amorphous SiC:H with a hydrogen content of 42 at.% (simulation cell Si₄₀C₄₄H₆₀), reaction Si-C + CH3OH → Si-OCH3 + H-C of one molecule with one Si-C bond, single 1.88 Å bond chosen for low ETS, 4 C around the attacked Si and 4 Si around the leaving C, whose other bonds make 85°, 119° and 137° with this one
functional: r²SCAN+rVV10
remark: barely checked against measurements; the glass is a bond-switching model; other bonds change too; probably about 0.2 eV too low, to judge by coupled cluster on molecules; the attacked bond doesn't fully break
TS energy (relative to the isolated molecule and bare glass): 1.10 eV
Ea (from the molecule's lowest state next to the bond): 1.38 eV

diamond-cubic germanium, point defect Na_{Ge}, q = -3, Na relaxed into a vacancy–Na_i-like complex, phonon–electron scattering omitted, n_def = 1 × 10^20 cm^-3
functional: PBEsol (partly with r²SCAN force constants) + T-matrix and Boltzmann transport
remark: the same calculation in r2SCAN missed its lab check on dopants that give free carriers; from a small supercell, whose images affect the defect strongly; the host's gap nearly or wholly closes in this functional; rough, as an atom is too loosely held to be harmonic; sensitive to a small gap between the defect's levels
relative lowering of the 300 K lattice thermal conductivity: 61 %
increase in thermal resistivity at room temperature: 31 m K/kW